First-principles data

DFT-PBEsol predicts that InYSe2 (space group C2/c) (remark: doubtful: it relaxed to a cell whose proportions differ from the given one's by over 8%) has a heat of formation of -1.09 eV/atom. DFT-PBEsol gives ordered Ba0.75Ca0.25S (space group Pmma, no. 51) a heat of formation of -2.10 eV/atom. HSE06+D3(BJ) gives TaSn2S6 (space group R-3, no. 148) a heat of formation of -0.76 eV/atom. optPBE-vdW predicts that Al5NPAs3 (space group R3m, no. 160) has a heat of formation of -0.54 eV/atom. DFT (r2SCAN) predicts that SrMg5 (space group P6/mmm) has a heat of formation of -0.05 eV/atom. DFT (LDA) gives MgTiNi4 (space group F-43m) a heat of formation of -0.36 eV/atom. DFT (r2SCAN) gives Hg3AsI3 (space group Pm) a heat of formation of -0.35 eV/atom. DFT (r2SCAN) gives Ca2ZrS2Se2 (space group I4/mmm, no. 139) a heat of formation of -1.88 eV/atom. DFT-PBEsol gives Fe2ZrGe2 (space group I4/mmm, no. 139) a heat of formation of -0.42 eV/atom. PET-OMAD-S (machine-learned potential) predicts that VW4Ge3 (space group I4/mcm, no. 140) has a heat of formation of 0.00 eV/atom. DFT-PBEsol gives Pb2NbO4 (space group I4/mmm, no. 139) a heat of formation of -1.77 eV/atom. optB88-vdW predicts that BiO2 (space group I4_1/amd, no. 141) has a heat of formation of -1.01 eV/atom.